Simulation summary

The reaction Si-O + NH3 → Si-NH2 + H-O of one molecule with one Si-O bond in hybrid organosilica glass (SiCOH) with CH2 substituted for one in four bridging oxygens (simulation cell Si32C16O48H32) (for one representative 1.64 Å Si–O bond, attacked Si coordinated by 2 O and 2 C, leaving O by 2 Si, Si–O–Si angle 131°) was studied in PBE0-D3(BJ) on r2SCAN+rVV10 geometries (remark: barely checked against measurements; the glass is a bond-switching model; probably about 0.2 eV too low, to judge by coupled cluster on molecules), where its TS energy (relative to the isolated molecule and bare glass) equals 2.05 eV and its Ea (from the molecule's lowest state next to the bond) equals 2.32 eV.
Within rev-vdW-DF2//r2SCAN+rVV10, the reaction [C5H4N]* + Hf(NMe2)4 → NMe2* + [C5H4N]Hf(NMe2)3* (Hf(NMe2)4 = tetrakis(dimethylamido)hafnium) at a full inhibitor layer of pyridine (bound by pyridine → C5H4N* + H*; 3.8 per nm²) on clean C54-TiSi2(001) (in-plane cell area 1.57 nm²) (remark: not checked against measurements; from a constrained structure, not a true saddle; the slab has a lower form) is found to have an ETS − E(separated reactants) of 2.91 eV and a surface reaction barrier starting from the adsorbed state of 3.51 eV.